compound	symmetry	functional	transverse speed of sound in a polycrystal [km/s]	elastic Debye temperature [K]
Y2Hf2RuIr3	I4mm	MACE-MPA-0 (machine-learned potential)	1.931	243.3